Computed values

We ran PBEsol on the band of the antisymmetric deformation of CH3 bonded to C (4 modes per cell) at the reacting site after the step O-SiMe3* + AlMe2(OiPr) → O-AlMe(OiPr)* + SiMe4 (earlier: SiMe3(NMe2) binds at O-H and loses NMe2 as HNMe2) on α-cristobalite SiO2(101) slab bearing 4.9 single silanols (≡Si-OH) per square nanometer of surface (1.6 nm² cell) (remark: not checked against measurements; the product may have lower forms; rough, from few k-points) and found that its infrared intensity (per cell, summed over both in-plane directions) is 8.8 km/mol.